Computed values

r²SCAN+rVV10 gives a free-standing (110) slab of polar orthorhombic (Pca21) ZrO2 with 8 cation layers (polar along c, each face carrying 2 H2O per 37 Å² surface cell) (remark: not checked against measurements) a tensile surface stress along the 5.08 Å in-plane lattice vector (compression negative) of -1.11 N/m, a surface stress ⊥ 5.08 Å cell edge (+ tensile, − compressive) of -0.93 N/m and an abs. shear surface stress (along the 5.08 Å cell axis) of 0.00 N/m.